Calculated properties

compound  case  method  result
protonolysis reaction HfF4(g) + CH3CH2OH(g) → Hf(CH3CH2O)F3(g) + HF(g)  -  ωB97X-D3(BJ)  r(Hf–O) for the bond formed in the first product 1.90 Å; Mayer bond index for the Hf-O bond formed in the first product 1.06; Hirshfeld charge of Hf in the first product 0.99 e; length of the newly formed H–F bond in the second product 0.93 Å; BO_Mayer(H–F) of the new bond in product 2 0.97
transition state 2 in the aqueous-phase scission of the Hf-O bond of HfF3-OHf(OH)3, a cluster model of HfO2, by intact-O-O H2O2  3 further explicit waters, etchant at 1 mol/L, a path on which the metal first binds the new group; at this point: H transfer  B3LYP-D4/C-PCM  d(Hf–O) for the bond to the leaving group 2.179 Å; imaginary-mode frequency νi (magnitude) 481 cm^-1